First-principles data

Formula, Symmetry, System, Functional, Cleavage energy E_cl [J/m²]
monoclinic ordered Zr0.5Ti0.5SnS4, "P2, no. 3", "two-dimensional structure, 1L", PBE+D3(BJ), 0.36